O vacancy decorated with 2 F atoms in the interfacial region of amorphous HfO2 on monolayer WS2, 1.1 Å from interface 1 on the amorphous HfO2 side; r2SCAN+rVV10 (remark: one site in one model; shallow levels aren't counted); thermodynamically stable charge state over the entire 1L-WS2 band gap: 0.00 e